First-principles data

ωB97M-V//ωB97X-D3(BJ) predicts that the gas-phase dissociation SnH3(tBu)⁻ → SnH3⁻ + tBu (remark: not checked against measurements; the ion is at best metastable) has a fragmentation energy at 0 K of 0.19 eV.
hybrid DFT (HSE06) predicts that phosphorus at the hafnium position in monoclinic HfO₂ (P2₁/c) (net magnetization 0 μB (q = +1), 1 μB (q = 0), metastable geometry for q = +1) (remark: one charge is never the lowest (negative U); the carrier changes its orbital on the way; one vibration describes it poorly; from an extrapolated curve; such barriers missed their lab check, and real ones can be far lower) has a ΔEb for electron capture, q = +1 (classical, from potential energy curves along the configuration coordinate) of 0.20 eV and an Eb (Marcus), electron capture, q = +1 of 0.03 eV.
r2SCAN+rVV10 predicts that H₂O on clean anatase TiO₂(101) (adsorbed as the whole molecule, 0.86 per square nanometre) has a deformation energy of the surface of 0.23 eV, a distortion energy of the adsorbate, E_dist,ads of 0.01 eV, an interaction energy between the deformed adsorbate and the deformed surface of -1.28 eV, a ΔEc,nl on adsorption (nonlocal dispersion term) of -0.13 eV, a ΔZPE_ads of 0.11 eV and a highest harmonic wavenumber of the adsorbate of 3720 cm-1.
DFT (r2SCAN) gives SiO2 (P3121) (α-quartz structure, in compression along [2-1-10], other stresses relaxed) a smallest silicon–oxygen separation at maximum stress between atoms that were neighbours at zero strain of 1.61 angstrom and a max. Si-O interatomic distance at max. stress (zero-strain neighbor list) of 1.64 angstrom.
scalar-relativistic MP2 gives the isolated neutral P–V diatomic system (vs. Ecm, classical scattering on the repulsive part of V(r), lowest state found) (remark: not checked against measurements; less sure, as one determinant describes the pair poorly) a transport cross section at 100 eV of 3.08 Å², a transport cross section at 300 eV of 1.85 Å², a transport cross section at 1000 eV of 0.857 Å² and a transport cross section at 3000 eV of 0.382 Å².
DFT (r2SCAN) predicts that sphalerite-type GaN with In occupying 25% of the cation sublattice (relaxed lattice parameters and positions (zero stress), one Ga₃₆In₁₂N₄₈ SQS, no configurational averaging) (remark: not checked against measurements) has an a of 4.622 angstrom.
HSE06-D3(BJ)//r2SCAN+rVV10 predicts that the reaction CH2* → CH* + H* (decomposition of an adsorbed fragment; the group's H moves to a surface Si atom that is two bonds from its site) bridging the two atoms of one dimer (Si and Si) on otherwise clean Si₀.₅Ge₀.₅(001)-(2×1) strained to the Si lattice constant (−2.0%) (2.36 nm² supercell) (remark: r2SCAN+rVV10 missed its lab check on barriers; one random arrangement of the alloy) has a forward reaction barrier, Ea,fwd of 2.56 eV and a reverse barrier height Eb,rev of 2.06 eV.
HSE06 on r2SCAN geometries gives an O atom (bonded to 2 In and 2 Ga; 3.84 Å from the defect) at interstitial H (charge -1; as a hydroxyl; nearest metals Ga at 2.3 Å, In at 2.6 Å, Ga at 2.7 Å, In at 3.0 Å and Ga at 3.5 Å) in amorphous In-Ga-O with In:Ga = 2:1 (remark: such values missed their lab check; a learned potential made the glass; it may ionize in a larger cell; metals trap two of the electrons, and in HSE06 such forms are almost never as stable as charge +1; includes a lasting rearrangement of the glass) a ¹⁷O quadrupolar coupling constant C_Q of 1.10 MHz.